{"formula": "triclinic Cu3Co2W2O11", "sg": "P-1", "xc": "r²SCAN+U", "mass density [g cm⁻³]": 6.20, "formation energy with respect to competing phases [meV atom⁻¹]": 165}
{"formula": "triclinic Na2Cu2Mn2Cl11", "sg": "P-1", "xc": "r²SCAN+U", "largest atom-resolved magnetic moment [μ_B]": 4.26, "magnetization [T]": 0.21, "abs(P(E_F)) [%]": 100, "FM stabilisation energy against the most favourable competing order [meV per magnetic atom]": -4}
{"formula": "orthorhombic Tl8Co3Cl14", "sg": "Ima2", "xc": "r²SCAN+U+rVV10", "average volume per atom [Å³/atom]": 28.8}
{"formula": "monoclinic Na2V3O6", "sg": "Cm", "xc": "DFT (r2SCAN)", "largest atom-resolved magnetic moment [μ_B]": 1.31, "magnetization [T]": 0.47, "FM stabilisation energy against the most favourable competing order [meV per magnetic atom]": 0.0}
{"formula": "Rb3Mn4CuP4", "sg": "Amm2", "xc": "DFT (r2SCAN)", "enthalpy of formation [eV atom⁻¹]": -0.55}
{"formula": "K2V2Br5F", "sg": "Pmn21", "xc": "DFT (r2SCAN)", "largest atom-resolved magnetic moment [μ_B]": 2.12, "magnetization [T]": 0.00, "FM stabilisation energy against the most favourable competing order [meV per magnetic atom]": -112}
{"formula": "hexagonal KCuTe", "sg": "P6_3/mmc", "xc": "DFT (r2SCAN)", "mass density [g cm⁻³]": 4.45, "formation energy with respect to competing phases [meV atom⁻¹]": -18, "E_coh per atom [eV atom⁻¹]": 3.04}
{"formula": "monoclinic Eu2Os3B5", "sg": "C2", "xc": "DFT (PBE)", "mass density [g cm⁻³]": 10.73, "formation energy with respect to competing phases [meV atom⁻¹]": -51, "E_coh per atom [eV atom⁻¹]": 6.44, "density of states at the Fermi energy [per eV per atom]": 0.73}
{"formula": "orthorhombic LiRh2Ir", "sg": "Imm2", "xc": "DFT (PBE)", "bulk modulus K [GPa]": 200}
{"formula": "monoclinic NiAlCrO4", "sg": "P2_1", "xc": "r²SCAN+U", "largest atom-resolved magnetic moment [μ_B]": 2.44, "magnetization [T]": 0.17, "FM stabilisation energy against the most favourable competing order [meV per magnetic atom]": -37}
{"formula": "Cs4CoO4", "sg": "I-4", "xc": "DFT (PBE)", "largest atom-resolved magnetic moment [μ_B]": 2.80, "magnetization [T]": 0.00, "FM stabilisation energy against the most favourable competing order [meV per magnetic atom]": -7}
{"formula": "hexagonal TiIrSi", "sg": "P-62m", "xc": "DFT (r2SCAN)", "average volume per atom [Å³/atom]": 14.4}
{"formula": "RbMn2SbTe", "sg": "I4mm", "xc": "hybrid DFT (HSE06)", "calculated minimum direct energy gap [eV]": 1.58}
{"formula": "orthorhombic Y2Hf2O7", "sg": "Cmcm", "xc": "DFT (r2SCAN)", "average volume per atom [Å³/atom]": 12.6}
{"formula": "orthorhombic TlLaHf2S6", "sg": "Pmc2_1", "xc": "r²SCAN+rVV10", "net magnetic moment μ [Bohr magnetons per atom]": 0.00}
{"formula": "KCr3S5", "sg": "C2/m", "xc": "DFT (r2SCAN)", "calculated minimum direct energy gap [eV]": 1.44}